Al(iPr-amd)I adsorbed on Al/Cu-terminated θ-CuAl2(101) (iPr-amd: N,N'-diisopropylacetamidinate) was studied in rev-vdW-DF2, where its shortest bond from adsorbate Al to surface Cu equals 2.34 Å, its shortest bond from adsorbate Al to surface Al equals 2.93 Å, its shortest bond from adsorbate N to surface Al equals 2.11 Å, its Al-C bond length within the adsorbate equals 2.44 Å, its longest C-C bond length within the adsorbate equals 1.53 Å and its longest Al-N bond length within the adsorbate equals 2.06 Å.